{"formula": "SrCaTi2O6", "sg": "Fm-3m", "xc": "optB88-vdW", "remark": "doubtful: the cell and its end members may not have kept one structure", "ΔE_mix vs. Pm-3m SrTiO3 and Pm-3m CaTiO3 [meV/atom]": 2.862}